Computed values

Na3VCl6 (C2) was studied in r²SCAN+U+rVV10 shifted to the HSE06 gap, where its refractive index in the long-wavelength limit equals 1.68, its ε∞ equals 2.83, its n at 589 nm equals 1.72, its long-wavelength birefringence equals 0.011, its birefringence at 589 nm equals 0.011 and its Abbe number Vd equals 28.
Within DFT-r2SCAN, CaCuAg (P-6m2) is found to have an enthalpy of formation of -0.1 eV/atom.